First-principles data

We ran HISS on an ultrathin sheet of Al2S2Se [C2/m] (number of layers: 1) (remark: doubtful) and found that its harmonic mean of the directional hole effective masses is 0.403 mₑ.
We ran r2SCAN+D3(BJ) on an ultrathin sheet of Tl2O2ClBr [Pmm2] (number of layers: 1) (remark: doubtful) and found that its harmonic mean of the directional hole effective masses is 0.747 mₑ.